Calculated properties

| Formula | Case | Method | Remark | (2+/+) double donor level above the valence band [eV] | (+/-) transition level above the valence band [eV] |
|---|---|---|---|---|---|
| interstitial Cu in amorphous MgSiO3 | averaged over cells with only the lowest-energy site of each counted | r²SCAN | not checked against measurements; a learned potential made the glass | 0.34 | 3.45 |